DFT results

Q: What does DFT-HSE06 give for Sr4Ga6O12Te (space group I-43m) (in the Sr4Al6O12Te lattice) (remark: without LO-TO splitting)?
A: The highest zone-center phonon is 879 cm-1.

Task: estimate the DFT-r2SCAN result for In6PBi4Sb (space group P3m1) (remark: without LO-TO splitting).
Answer: highest zone-center phonon 290 cm-1